MgHfO3 [R3c], (01-12) surface
functional: r2SCAN+rVV10
remark: may be polar
surface energy: 2.16 J/m²

Ti3Be2 [P4/mbm], (101) surface
functional: r²SCAN
surface energy: 2.27 J/m²